Simulation summary

formula  space group  case  theory  remark  result
cubic GaSb (gallium(III) antimonide)  F-43m  Cd substituting for Ga at the (110) antiphase boundary, q = -1, with respect to the same defect in the bulk  PBEsol on rescaled r2SCAN geometries (VASP)  not checked against measurements  site energy (1.0 Å from the fault's middle, beside 1 Ga and 3 Sb) 0.210 eV; site energy (3.3 Å from the fault's middle, beside 4 Sb) -0.028 eV
cubic SiC (carborundum)  F-43m  Al substituting for C at an intrinsic stacking fault (ISF) on (111), net charge -1, measured from its energy in the bulk on whichever side of the polar fault is lower in energy  PBEsol on rescaled r2SCAN geometries (VASP)  not checked against measurements; uncertain by about 0.01 eV from the potential step across the fault  site energy (0.3 Å from the fault's middle towards the anion face, in hexagonal stacking) 0.133 eV; site energy (2.2 Å from the fault's middle towards the cation face, in hexagonal stacking) 0.278 eV; site energy (2.8 Å from the fault's middle towards the anion face, in cubic stacking) 0.018 eV
cubic Si (elemental silicon)  Fd-3m  Pb solute atom at an Si lattice site, coherent TB on (111),, q = 0, with respect to the same defect in the bulk  PBEsol on rescaled r2SCAN geometries (VASP)  not checked against measurements  site energy (1.2 Å from the fault's middle, in hexagonal stacking) -0.070 eV; site energy (2.0 Å from the fault's middle, in cubic stacking) -0.013 eV
cubic GaAs (gallium monoarsenide)  F-43m  Ge substituting for Ga at the (110) antiphase boundary, boundary with a lateral offset from the ideal structure, +1 charge state, energy at its bulk site set to zero  HSE06 on r2SCAN geometries (VASP)  not checked against measurements  site energy (0.9 Å from the fault's middle, beside 1 Ga and 3 As) -0.375 eV; site energy (3.0 Å from the fault's middle, beside 4 As) 0.039 eV